Computed values

HfWO4 [Pc], +3% uniaxial strain along [001] | DFT (PBE) | N(E) within ~0.4 eV of EF 0.355 states/eV per atom | E_strained − E_unstrained 7.301 meV atom⁻¹ | σ (uniaxial, tension positive) 7.251 GPa
Ge3Sc2Te6 [R3m], ε_biax = +1% in the (0001) plane | rVV10 | N(E) within ~0.4 eV of EF 0.264 states/eV per atom
O8PbRu3 [Cmmm], ε_biax = -1% in the (001) plane | DFT (PBEsol) | N(E) within ~0.4 eV of EF 0.568 states/eV per atom
MnFe3 [C2/m], +4.5% uniaxial strain along [001] | RPBE | N(E) within ~0.4 eV of EF 1.149 states/eV per atom | largest single-site spin moment (m_max) 2.198 Bohr magnetons